## InGaAsBi (Pmm2)
PET-OMAD-S (machine-learned potential) results
formation energy: 0.0 eV/atom

## cubic BaTiO3 (Pm-3m)
DFT (LDA) results
formation energy: -3.5 eV/atom
measured: BaTiO3 (P4mm): formation enthalpy -1659.8 kJ/mol, or -3.4405 eV/atom (298 K)

## CoFe intermetallic (No. 74), initial structure: Imma
PET-OMat-S (machine-learned potential) results
formation energy: 0.0 eV/atom

## Al2PAs (Pm)
PET-OMat-S+D3(BJ) (machine-learned potential) results
formation energy: -0.5 eV/atom

## TaC (tantalum carbide) (No. 194), relaxed from the NiAs structure type
MACE-MPA-0 (machine-learned potential) results
formation energy: -0.4 eV/atom
measured: TaC (Fm-3m): formation enthalpy -143.6 kJ/mol (298 K)

## CsRbPb2I6 (P4/mmm)
PET-MAD-S 1.6 (machine-learned potential) results
formation energy: -1.3 eV/atom

## GdY intermetallic (No. 166)
PET-OMat-S (machine-learned potential) results
remark: not the ground state
formation energy: 0.0 eV/atom

## barium magnesium silicide (Ba3MgSi8) (No. 65)
SevenNet-l3i5 (machine-learned potential) results
formation energy: -0.2 eV/atom

## c-zirconia
vdW-DF-C09 results
formation energy: -3.7 eV/atom
measured: ZrO2 (phase not stated): formation enthalpy -1095 kJ/mol (298 K)

## CrTi6C4Zr (No. 187)
DFT-PBE results
formation energy: -0.6 eV/atom

## tungsten chromium oxide (WCrO6) (No. 25)
DFT-r2SCAN results
remark: doubtful: it includes the strain energy of another functional's geometry
formation energy: -1.8 eV/atom

## AlGaAs2 (Pm)
SevenNet-l3i5 (machine-learned potential) results
formation energy: -0.4 eV/atom

## barium mercury tin hydride (Ba2HgSnH8) (No. 99)
PET-OMat-S (machine-learned potential) results
remark: doubtful: it includes the strain energy of another functional's geometry
formation energy: -0.1 eV/atom

## ZrSeTe (P-6m2)
DFT (LDA) results
remark: doubtful: it includes the strain energy of another functional's geometry
formation energy: -1.0 eV/atom

## HfZrGe2O8 (I-4m2)
SevenNet-0 (machine-learned potential) results
formation energy: -2.6 eV/atom

## CoRuAl2 (P4/mmm)
PET-OMat-S (machine-learned potential) results
formation energy: -0.6 eV/atom